Calculated properties

A surface Mg atom (bonded to 5 O, and to O of the adsorbate; level with the adsorbate-free surface's top heavy atom) beside intact adsorbed H2O on bare MgO(100) (coverage 0.71 per nm²) was studied in PBEsol ΔSCF on r²SCAN+rVV10 geometries (remark: its calibration, in a metal, may not carry over), where its Mg 2p3/2 XPS peak position on a binding-energy scale zeroed at the adsorbate-free surface's vacuum level and calibrated with one measured line equals 53.60 eV.